DFT results

When HgSnCl6 [R-3] is calculated with TASK, the computed difference between the minimum direct gap and the fundamental gap with the TASK functional is 0.15 eV.

When H|Si3|CH3 at −1% strain with 15×10¹² holes per cm² is calculated with VASP (PBE, rigid bands), the ΔE<sub>g</sub> (Stark) is -25 meV, the V<sub>g</sub> is -1.25 V and the capacitance-equivalent SiO₂ thickness is 1.74 nm.

We ran r2SCAN on MgTaN2 [P63/mmc] and found that its mass density is 9.37 g/cm^3, its decomposition energy ΔE<sub>d</sub> (compound minus competing phases) is 68 meV per atom, its cohesive energy is 6.11 eV per atom and its DOS at E<sub>F</sub> is 0.22 per eV per atom.

When WSe<sub>2</sub> grown at 1100 °C with anion share 0.8, incorporating 5% WS<sub>2</sub> and 10^20.61 tantalum atoms per cm³ is calculated with HSE06 with charged-cell correction, the E<sub>A</sub> − E<sub>V</sub> is 0.153 eV.

When tetragonal BiRuNb [I4/mmm] is calculated with r2SCAN+rVV10, the ΔH<sub>f</sub> is 0.00 eV per atom.

We ran PBE on tetragonal GaScLa [I4/mmm] and found that its mass density is 5.26 g/cm^3, its decomposition energy ΔE<sub>d</sub> (compound minus competing phases) is 8 meV per atom and its cohesive energy is 4.11 eV per atom.

We ran RPBE on the (100) tetragonal GaCoYGe<sub>2</sub> surface [I4mm] and found that its RPBE activation energy for H<sub>2</sub> dissociation from the gas phase is 0.18 eV, its RPBE activation energy for H<sub>2</sub>* dissociation is 0.03 eV, its DFT-RPBE adsorption energy E<sub>ad</sub> of molecularly adsorbed H<sub>2</sub> is -0.39 eV and its RPBE dissociative adsorption energy of H<sub>2</sub> (adjacent fragments) is -0.48 eV.

When GaSb doped to 10^19.65 cm⁻³ with germanium and grown at 520 °C with the anion chemical potential a fraction 0 of the way from the anion-poor to the anion-rich limit is calculated with our DFT code (r2SCAN), the log₁₀ of the hole density in cm⁻³ is 19.76, the E<sub>A</sub> − E<sub>V</sub> is 0.0103 eV, the log10 of the compensating charge concentration in cm⁻³ is 12.81 and the dopant supersaturation is -0.497 eV.

We ran r2SCAN on trigonal Al<sub>4</sub>BaNaO<sub>6</sub>N [P31c] and found that its decomposition energy ΔE<sub>d</sub> (compound minus competing phases) is 9 meV per atom.

We ran r2SCAN on orthorhombic Rh<sub>2</sub>TaB [Pnma] and found that its magnetization M is 0.00 Bohr magnetons per atom.

We ran r2SCAN on tetragonal TiBa<sub>3</sub>O<sub>5</sub> [I4/mcm] and found that its magnetization M is 0.00 Bohr magnetons per atom.

When the (001) orthorhombic PtIrNb surface [Imm2] is calculated with r2SCAN, the specific surface energy is 2.43 J/m2.

When the (011) orthorhombic Zn<sub>2</sub>Nd surface [Imma] is calculated with RPBE, the RPBE activation energy for NH<sub>3</sub> dissociation from the gas phase is 0.43 eV, the RPBE activation energy for NH<sub>3</sub>* dissociation is 1.03 eV, the RPBE transition-state energy for NH<sub>3</sub> dissociation is 0.43 eV, the DFT-RPBE adsorption energy E<sub>ad</sub> of molecularly adsorbed NH<sub>3</sub> is -0.60 eV and the RPBE dissociative adsorption energy of NH<sub>3</sub> (adjacent fragments) is -0.64 eV.

We ran r2SCAN on CsAlF4 [P-62m] and found that its mass density is 4.07 g/cm^3, its decomposition energy ΔE<sub>d</sub> (compound minus competing phases) is -15 meV per atom and its cohesive energy is 4.95 eV per atom.

When hexagonal LaTeF [P6<sub>3</sub>/mmc] is calculated with an optimally tuned hybrid with spin-orbit coupling, the computed energy band gap is 1.75 eV.

We ran the learned potential PET-MAD, at its own relaxed structure and not DFT's on monoclinic MgNaSbO<sub>4</sub> [P2/m] and found that its MLIP-relaxed volume is 12.99 Å³/atom, its formation energy from a machine learning potential at its own optimized geometries is -2.051 eV per atom and its formation energy with respect to competing phases, with relaxations and energies from the same ML interatomic potential is 75 meV per atom.

We ran r2SCAN+rVV10 on LuAcSi [I4/mmm] and found that its magnetization M is 0.00 Bohr magnetons per atom.

We ran r2SCAN on delta-molybdenum mononitride [P6<sub>3</sub>mc] and found that its magnetization M is 0.00 Bohr magnetons per atom.

When orthorhombic Rh<sub>2</sub>LaBaSi<sub>2</sub> [Pmma] is calculated with r2SCAN+rVV10, the magnetization M is 0.00 Bohr magnetons per atom.

When NV⁻ in 3C-SiC (cap: Sn+Sn, side: C) at strain ε = (+2, −1.3, −2)% is calculated with r2SCAN energies of spin-polarised determinants, the E<sub>singlet</sub> − E<sub>triplet</sub> is 0.053 eV.

We ran r2SCAN+rVV10 on the (001) tetragonal YAsSe surface [P4/nmm] and found that its workfunction is 5.86 eV.

We ran HSE06 on monoclinic SnO<sub>5</sub>S [C2/c] and found that its computed minimum direct band gap is 4.97 eV.

We ran r2SCAN+rVV10 on orthorhombic strontium hydroxide iodide (Sr(OH)I) [Pnma] and found that its magnetization M is 0.00 Bohr magnetons per atom.

When SrMgP2O7 [P21] is calculated with r2SCAN+rVV10, the decomposition energy ΔE<sub>d</sub> (compound minus competing phases) is 37 meV per atom.

When UAuBi2 [P4/nmm] is calculated with r2SCAN, the mass density is 13.20 g/cm^3, the decomposition energy ΔE<sub>d</sub> (compound minus competing phases) is -19 meV per atom, the cohesive energy is 3.67 eV per atom and the DOS at E<sub>F</sub> is 0.50 per eV per atom.

When HfO2 (monoclinic, P21/c) is measured, the formation enthalpy is -1144.7 kJ/mol (298 K). We ran r2SCAN on cotunnite hafnium dioxide and found that its ΔH<sub>f</sub> is -3.69 eV per atom.

We ran PBEsol on a 1.15-µm-thick GeSi layer doped at 1 × 10¹⁵ cm⁻³ and found that its formation energy with respect to the binary compounds is 14.4 meV per atom.

We ran r2SCAN on CaAgP3O9 [P-1] and found that its magnetization M is 0.00 Bohr magnetons per atom.

When Pa3O4N2Br [R-3m] is calculated with PBE, the volume per atom is 15.4 Å³/atom.

When the (0001) surface of NiBe3Al2 [R-3m] is calculated with RPBE, the E<sub>ads</sub>(Cl) from RPBE is -1.61 eV, the RPBE adsorption energy of OH is -1.81 eV and the E<sub>ads</sub>(Cl) − E<sub>ads</sub>(OH) (RPBE) is 0.20 eV.

We ran r2SCAN on tetragonal Pd<sub>2</sub>Ac [I4/mmm] and found that its ΔH<sub>f</sub> is -0.82 eV per atom.

When monoclinic Sc<sub>4</sub>Ra<sub>5</sub>O<sub>11</sub> [Pc] (no spin) is calculated with r2SCAN, the ΔH<sub>f</sub> is -3.23 eV per atom.